DFT results

## Co3Mo3Ru2 (Pmm2)
DFT-PBEsol results
spin polarisation in the vicinity of the Fermi level: -8.95 %
maximum local spin moment: 1.148 μB

## MnTe2 (Fd-3m)
DFT (LDA) results
remark: doubtful: differences from other cells or methods may come from unequal k-meshes, smearings or other settings
spin polarisation in the vicinity of the Fermi level: -4.56 %

## MnRu5Si4 (P4/mmm)
MS-B86bl results
remark: not the ground state; doubtful
spin polarisation in the vicinity of the Fermi level: 63.94 %

## C6Mn23 (Fm-3m), at 1.5 gigapascals
DFT-PBEsol results
remark: doubtful: the cells may be in different spin or electronic states, so their differences needn't come from the stated change
spin polarisation in the vicinity of the Fermi level: 6.62 %
maximum local spin moment: 1.763 μB

## Fe17La2 (R-3m), biaxial ε∥ = +2%, (0001) plane
DFT-PBEsol results
spin polarisation in the vicinity of the Fermi level: -7.84 %
maximum local spin moment: 2.521 μB
energy relative to the unstrained structure: 4.733 meV/atom
avg. in-plane stress (+ = tension): 2.454 GPa

## Au5CoNi2 (I4/mmm), constrained to the Ir5CoNi2 lattice
DFT-PBEsol results
spin polarisation in the vicinity of the Fermi level: -65.35 %
maximum local spin moment: 1.512 μB
MAE (positive for easy axis): 0.018 meV/atom
MCA energy density (+ easy axis, − easy plane): 0.229 MJ/m³
orbital moment of the most magnetic element: 0.080 μB

## CoF6Sc (R-3)
DFT-PBEsol results
spin polarisation in the vicinity of the Fermi level: -100 %
maximum local spin moment: 3.126 μB

## ErZrBi (P4/nmm), at 6 GPa
hybrid DFT (HSE06) results
spin polarisation in the vicinity of the Fermi level: -72.90 %
maximum local spin moment: 2.293 μB

## FeNiPt6 (P4/mmm), biaxial ε∥ = -2%, (001) plane
SCAN+rVV10 results
remark: doubtful
spin polarisation in the vicinity of the Fermi level: -18.90 %

## FeNb2S5Te (Cm)
rVV10 results
remark: doubtful
spin polarisation in the vicinity of the Fermi level: -48.51 %

## Mn2Pt (P-3m1), at 20 GPa
DFT-PBEsol results
remark: doubtful
spin polarisation in the vicinity of the Fermi level: 35.79 %

## Ag5Co6Ta (Cmmm)
DFT (r2SCAN) results
spin polarisation in the vicinity of the Fermi level: -36.53 %
maximum local spin moment: 1.868 μB